When AuAg<sub>2</sub>Sn<sub>3</sub> (space group Fmm2) is calculated with PBE+D3(BJ), the density of states N(E) averaged over approximately E<sub>F</sub> ± 0.2 eV is 0.355 states/eV per atom.
When Mg<sub>2</sub>CdZnTe<sub>4</sub> (space group Cm) is calculated with PBEsol (remark: doubtful: it includes the strain energy of another functional's geometry), the formation enthalpy is -0.58 eV per atom.
We ran PBE on NiAs-type PtPb and found that its density of states N(E) averaged over approximately E<sub>F</sub> ± 0.2 eV is 0.502 states/eV per atom and its ⟨v<sub>F</sub>⟩ is 7.964 10⁵ m/s.
We ran PBE on a nanosheet of Fe<sub>2</sub>AsI (+1% uniaxial strain in its plane, at right angles to a shortest lattice vector) and found that its mean NN distance is 2.513 Å, its height difference Δz between the highest and lowest atoms is 3.667 Å, its minimum first-shell distance around I is 2.756 Å, its longest I–neighbour distance in the first coordination sphere is 2.756 Å and its transverse in-plane strain ε<sub>trans</sub> is -0.501 %.
When MoVF6Cl2 (space group Fm-3m) is calculated with LAK (remark: not the ground state), the density of states N(E) averaged over approximately E<sub>F</sub> ± 0.2 eV is 1.453 states/eV per atom, the spin polarization near E<sub>F</sub> is 15.58 % and the highest spin moment of any atom is 2.304 μ_B.
We ran HSE06 on Ba<sub>2</sub>Sc<sub>4</sub>HfZrO<sub>12</sub> (space group Pm) (at 16 GPa) and found that its theoretical direct band gap is 5.442 eV.
When SnSe (space group Fm-3m) (on the lattice of PbSe) is calculated with PBE, the shear modulus (VRH average) is 25.05 GPa, the isotropic Young's modulus in the Voigt–Reuss–Hill (VRH) scheme is 60.49 GPa, the elastic constant C<sub>11</sub> is 85.73 GPa, the elastic constant C<sub>12</sub> is 8.83 GPa, the elastic constant C<sub>44</sub> is 18.67 GPa and the ν<sub>H</sub> is 0.207. In the lab, unstrained SnSe (Pnma) shows a Poisson's ratio of 0.37 (ultrasonic pulse echo). In the lab, unstrained SnSe (α, Pnma) shows a shear modulus of 16 GPa and a Young's modulus of 39 GPa.
When 2H-SiC (space group P63mc) (+1% biaxial strain in the (0001) plane) is calculated with PBEsol, the ε<sub>s</sub> is 10.7. In experiments on unstrained SiC (α, P63mc), the static permittivity is 9.7 (static (0 Hz)).